DFT results

According to PET-OMAD-S (machine-learned potential), LaAu5 [#123] (remark: without LO-TO splitting) has a highest phonon wavenumber at q = 0 (without LO–TO splitting) of 126 cm^-1.
At the GGA-PBEsol level, ordered Cd0.4Hg0.6Te [#160] ((0001) biaxial strain, ε = -3%) (remark: without LO-TO splitting) shows a highest phonon wavenumber at q = 0 (without LO–TO splitting) of 159 cm^-1.
At the r²SCAN level, MnFeB2 [#38] (+4.5% (001) biaxial strain, out-of-plane dimension fixed) (remark: without LO-TO splitting) shows a highest phonon wavenumber at q = 0 (without LO–TO splitting) of 688 cm^-1.
At the GGA-PBEsol level, SnZn3Se3Te [#156] (remark: without LO-TO splitting) shows a highest phonon wavenumber at q = 0 (without LO–TO splitting) of 218 cm^-1.
According to HSE, ordered Mo0.25W0.75O3 [#6] (+1.6% (001) biaxial strain, out-of-plane dimension fixed) (remark: without LO-TO splitting) has a highest phonon wavenumber at q = 0 (without LO–TO splitting) of 1044 cm^-1.
According to BLYP, ordered Mg0.5Hg0.5Te [#115] ((001) biaxial strain, ε = -0.5%) (remark: without LO-TO splitting) has a highest phonon wavenumber at q = 0 (without LO–TO splitting) of 242 cm^-1.
At the GGA-PBEsol level, In3Ga2P3As2 [#160] (remark: without LO-TO splitting) shows a highest phonon wavenumber at q = 0 (without LO–TO splitting) of 354 cm^-1.
At the GGA-PBEsol level, WNb2Al9 [#69] (remark: without LO-TO splitting) shows a highest phonon wavenumber at q = 0 (without LO–TO splitting) of 392 cm^-1.
At the SevenNet-l3i5 (machine-learned potential) level, CrPt4 [#87] (remark: not the ground state; without LO-TO splitting) shows a highest phonon wavenumber at q = 0 (without LO–TO splitting) of 195 cm^-1.
According to r²SCAN, HfNbSi2C4 [#156] (remark: without LO-TO splitting) has a highest phonon wavenumber at q = 0 (without LO–TO splitting) of 817 cm^-1.
According to HSE06+D3, Bi2OS2 [#129] ((001) biaxial strain, ε = +3%) (remark: without LO-TO splitting) has a highest phonon wavenumber at q = 0 (without LO–TO splitting) of 475 cm^-1.
At the GGA-PBEsol level, Cd3Hg2S4Te [Imm2] (+1.5% biaxial strain in the (100) plane) (remark: without LO-TO splitting) shows a highest phonon wavenumber at q = 0 (without LO–TO splitting) of 264 cm^-1.